{"compound": "ordered Sc0.125Al0.875N", "space_group": "No. 8", "system": "Ru(Sc) center, ordered alloy", "method": "DFT-r2SCAN", "Q_Bader(Ru), q = +3 [e]": 1.63, "Q_Bader(Ru), q = +2 [e]": 1.46, "Q_Bader(Ru), q = +1 [e]": 1.25, "Q_Bader(Ru), q = 0 [e]": 1.01, "Q_Bader(Ru), q = -2 [e]": 0.31}
{"compound": "anatase titanium(IV) oxide", "system": "Ru(i) center", "method": "DFT-r2SCAN", "Q_Bader(Ru), q = +6 [e]": 2.33, "Q_Bader(Ru), q = +3 [e]": 1.51, "Q_Bader(Ru), q = +2 [e]": 1.23, "Q_Bader(Ru), q = 0 [e]": 0.59}
{"compound": "zinc-blende indium monoantimonide", "system": "Ru(i) center", "method": "r2SCAN+rVV10", "remark": "the guest may have taken a host atom's site", "Q_Bader(Ru), q = +1 [e]": -0.33}
{"compound": "(0001) surface of ruthenium with one adatom", "system": "added Ru atom (originally bonded to 3 Ru), cell area 1.57 nm²", "method": "r2SCAN+rVV10", "Bader charge on Ru [e]": 0.00, "shortest Ru–surface bond length [Å]": 2.41}
{"compound": "wurtzite cadmium monosulfide", "space_group": "No. 186", "system": "Ru(Cd) center", "method": "r2SCAN+rVV10", "remark": "this charge state isn't settled", "Q_Bader(Ru), q = 0 [e]": 0.82}
{"compound": "tetragonal lead(II) titanate", "system": "Ru(Pb) center", "method": "DFT-r2SCAN", "Q_Bader(Ru), q = +4 [e]": 2.15, "Q_Bader(Ru), q = +1 [e]": 1.45, "Q_Bader(Ru), q = 0 [e]": 1.13, "Q_Bader(Ru), q = -1 [e]": 0.76, "Q_Bader(Ru), q = -2 [e]": 0.50}
{"compound": "ferroelectric lithium metaniobate", "system": "Ru(Nb) center", "method": "DFT-r2SCAN", "Q_Bader(Ru), q = -3 [e]": 1.49}
{"compound": "α-diarsenic tritelluride", "system": "Ru(i) center", "method": "r2SCAN+rVV10", "remark": "this charge state isn't settled", "Q_Bader(Ru), q = -2 [e]": -0.09}
{"compound": "ordered In0.125Al0.875N", "space_group": "No. 8", "system": "Ru(In) center, ordered alloy", "method": "DFT-r2SCAN", "Q_Bader(Ru), q = +3 [e]": 1.62, "Q_Bader(Ru), q = +2 [e]": 1.44, "Q_Bader(Ru), q = +1 [e]": 1.23, "Q_Bader(Ru), q = 0 [e]": 1.00, "Q_Bader(Ru), q = -2 [e]": 0.31}
{"compound": "quartz-type germanium(IV) oxide", "system": "Ru(i) center", "method": "DFT-r2SCAN", "Q_Bader(Ru), q = +5 [e]": 2.14, "Q_Bader(Ru), q = +2 [e]": 1.16, "Q_Bader(Ru), q = +1 [e]": 0.90, "Q_Bader(Ru), q = 0 [e]": 0.58}
{"compound": "tungstenite (tungsten(IV) sulfide)", "space_group": "No. 194", "system": "Ru(i) center", "method": "r2SCAN+rVV10", "remark": "this charge state isn't settled", "Q_Bader(Ru), q = +1 [e]": 0.56, "Q_Bader(Ru), q = 0 [e]": 0.43}
{"compound": "cubic indium monophosphide", "space_group": "No. 216", "system": "Ru(i) center", "method": "r2SCAN+rVV10", "remark": "this charge state isn't settled", "Q_Bader(Ru), q = +2 [e]": 0.01, "Q_Bader(Ru), q = +1 [e]": 0.07}
{"compound": "Al7 B1 N8", "space_group": "No. 8", "system": "Ru(B) center, ordered alloy", "method": "DFT-r2SCAN", "Q_Bader(Ru), q = +3 [e]": 1.65, "Q_Bader(Ru), q = +2 [e]": 1.48, "Q_Bader(Ru), q = +1 [e]": 1.27, "Q_Bader(Ru), q = 0 [e]": 1.05, "Q_Bader(Ru), q = -1 [e]": 0.75, "Q_Bader(Ru), q = -2 [e]": 0.42}
{"compound": "zinc-blende ZnSe", "space_group": "No. 216", "system": "Ru(Zn) center", "method": "DFT-r2SCAN", "remark": "this charge state isn't settled", "Q_Bader(Ru), q = 0 [e]": 0.48}
{"compound": "hexagonal lanthanum sesquioxide", "space_group": "No. 164", "system": "Ru(La) center", "method": "DFT-r2SCAN", "Q_Bader(Ru), q = +5 [e]": 2.21, "Q_Bader(Ru), q = +3 [e]": 2.18, "Q_Bader(Ru), q = +2 [e]": 2.10, "Q_Bader(Ru), q = 0 [e]": 1.39, "Q_Bader(Ru), q = -1 [e]": 0.99, "Q_Bader(Ru), q = -2 [e]": 0.61}
{"compound": "Si2ON2", "space_group": "Cmc21", "system": "Ru on Si's site", "method": "DFT-r2SCAN", "remark": "this charge state isn't settled", "Q_Bader(Ru), q = +2 [e]": 1.82, "Q_Bader(Ru), q = -2 [e]": 0.83}
{"compound": "As1 Ge1 Se1", "space_group": "No. 52", "system": "Ru(i) center", "method": "r2SCAN+rVV10", "remark": "the guest may have taken a host atom's site", "Q_Bader(Ru), q = -2 [e]": -0.11}
{"compound": "YAl3N4", "space_group": "Cm", "system": "interstitial Ru, an ordered alloy", "method": "DFT-r2SCAN", "remark": "the guest may have taken a host atom's site", "Q_Bader(Ru), q = +4 [e]": 1.15}
{"compound": "YAG (yttrium aluminium garnet)", "system": "Ru(Y) center", "method": "DFT-r2SCAN", "Q_Bader(Ru), q = +2 [e]": 1.95, "Q_Bader(Ru), q = -1 [e]": 1.27, "Q_Bader(Ru), q = -2 [e]": 0.66, "Q_Bader(Ru), q = -3 [e]": 0.24}
{"compound": "wurtzite GaN", "space_group": "P63mc", "system": "interstitial Ru", "method": "DFT-r2SCAN", "Q_Bader(Ru), q = +3 [e]": 0.91, "Q_Bader(Ru), q = +2 [e]": 0.64, "Q_Bader(Ru), q = -1 [e]": -0.21}